Simulation summary

formula & symmetry & system & method & remark & result & lab value \\
\hline
Ca$_2$Ag & I4/mcm & - & vdW-DF3-opt1 & - & mean atomic volume 29.5 A^3/atom & - \\
Ra$_4$Sr$_2$Se$_3$S$_3$ & C2 & - & DFT (PBEsol) & - & formation energy from the elements -1.98 eV atom⁻¹ & - \\
CuAg$_2$C$_3$N$_3$SeS$_2$ & Cm & - & DFT (PBEsol) & - & orientationally averaged electronic relative permittivity ε$_r$,∞ 4.194; long-wavelength index of refraction (isotropic average) 2.048 & - \\
GaAlSSe$_2$ & Cc & -1.5% biaxial strain in the (001) plane & PBE0-1/3 & - & mean atomic volume 23.6 A^3/atom & - \\
SrCaSb4 & P-1 & +1% biaxial strain in the (001) plane & DFT (r2SCAN) & - & strain energy per atom 1.425 meV per atom; mean in-plane stress σ$_∥$ (positive = tensile) 0.735 GPa & - \\
In$_2$GaAlAs$_3$P & Cm & - & vdW-DF & - & mean atomic volume 27.4 A^3/atom & - \\
SrS$_2$ (strontium disulfide) & Immm & - & MACE-MPA-0 (machine-learned potential) & - & mean atomic volume 27.3 A^3/atom & - \\
MgCdSe$_2$ & P$\bar{4}$m2 & -2.4% biaxial strain in the (001) plane & MACE-MPA-0 (machine-learned potential) & - & mean atomic volume 28.1 A^3/atom & - \\
Ti4AuInN2 & P-6m2 & - & hybrid DFT (HSE06) & - & calculated band gap 0.00 eV & - \\
CdHg$_4$Zn$_3$Se$_8$ & R3m & - & hybrid DFT (HSE06) & - & calculated band gap 0.56 eV & - \\
AlSiCN & P3m1 & at 8 GPa & evGW0@r²SCAN & - & calculated smallest valence-to-conduction band gap at the same k-point 6.359 eV & - \\
KLiPdO2 & C2/m & - & MACE-MPA-0 (machine-learned potential) & - & formation energy from the elements -1.18 eV atom⁻¹ & - \\
CdZn5S4Se2 & P3m1 & at 0.5 GPa & DFT (PBEsol) & - & calculated band gap 1.36 eV & - \\
In$_2$Ga$_3$AlNP$_5$ & Cm & - & r²SCAN0 & - & mean atomic volume 20.0 A^3/atom & - \\
CuRh$_3$ & I4/mmm & - & PET-OMAD-S (machine-learned potential) & - & elastic constant C$_{44}$ 146.3 GPa; Poisson's ratio ν$_H$ in the Hill approximation 0.299; longitudinal sound velocity v$_l$ (polycrystalline) 5.900 km s⁻¹; polycrystalline transverse sound velocity 3.161 km s⁻¹; θ$_D$ from elastic constants 446.8 K & - \\
Al$_3$As$_2$Sb & I$\bar{4}$m2 & -3% biaxial strain in the (001) plane & hybrid DFT (HSE06) & - & calculated smallest valence-to-conduction band gap at the same k-point 1.928 eV & - \\
BiSb$_3$S$_6$ & Cm & at 0.5 GPa & HSE06+D3(BJ) & - & calculated band gap 1.01 eV & - \\
Pb$_4$SiGe$_5$ & Cm & on the lattice of Sn4SiGe5 & DFT (PBEsol) & - & DOS near E$_F$ (about ±0.2 eV) 0.114 states/eV per atom & - \\
B19 nickel titanium & - & - & DFT (r2SCAN) & - & theoretical density 6.643 g/cm^3; average nearest-neighbor distance ⟨d$_{NN}$⟩ 2.524 Å; a-axis lattice constant 4.133 Å; unit-cell edge length b 2.799 Å; length of lattice vector c 4.604 Å; average of the 12 shortest interatomic distances from the Ni site 2.651 Å & TiNi (phase not stated): density = 6.45 g/cm³ (near-equiatomic alloy) \\
NaAgZnSiTe$_4$ & I$\bar{4}$ & - & hybrid DFT (HSE06) & - & mean atomic volume 31.7 A^3/atom & - \\
Mo2TaNbC4 & Pmm2 & - & DFT (PBEsol) & - & compression modulus 344 GPa & - \\
HfRu$_2$Si$_2$ & I4/mmm & - & hybrid DFT (HSE06) & without LO-TO splitting & maximum zone-center phonon frequency (no LO-TO splitting) 520 cm^-1 & - \\
HfZr$_2$Co$_3$Zn$_3$In$_3$ & Imm2 & +1.5% biaxial strain in the (001) plane & DFT (PBEsol) & - & calculated band gap 0.00 eV & - \\
Mn$_2$As$_3$P$_5$ & P1 & - & DFT (PBEsol) & - & mean atomic volume 15.4 A^3/atom & - \\
Mo$_2$O$_3$ (molybdenum sesquioxide) & R$\bar{3}$c & +1.5% uniaxial strain along [11-20] & optB86b-vdW & - & DOS near E$_F$ (about ±0.2 eV) 0.159 states/eV per atom & - \\
AuInSn & P63mc & - & AM05 & - & formation energy from the elements -0.14 eV atom⁻¹ & - \\
Li$_4$CdN$_2$ & R$\bar{3}$m & - & hybrid DFT (HSE06) & - & calculated band gap 1.45 eV & - \\
Ni$_2$B (dinickel boride) & I4/mcm & -1.2% uniaxial strain along [001] & DFT (r2SCAN) & without LO-TO splitting & maximum zone-center phonon frequency (no LO-TO splitting) 497 cm^-1 & - \\
NbSn$_3$S$_8$ & P$\bar{3}$m1 & at 2 GPa & HSE06+D3(BJ) & - & lowest ω$_{opt}$(Γ) (< 0 if imaginary) -62.26 cm^-1 & - \\
Hf$_2$Zr$_2$S$_3$Se$_5$ & P3m1 & +3% biaxial strain in the (0001) plane & r²SCAN+D3(BJ) & - & calculated smallest valence-to-conduction band gap at the same k-point 1.341 eV & - \\
NaIrTe$_2$ & P6$_3$/mmc & +0.75% biaxial strain in the (0001) plane & hybrid DFT (HSE06) & - & mean atomic volume 26.2 A^3/atom & - \\
Zr$_2$Ta$_2$SiGe & Imma & -1% biaxial strain in the (001) plane & DFT (PBEsol) & without LO-TO splitting & maximum zone-center phonon frequency (no LO-TO splitting) 352 cm^-1 & - \\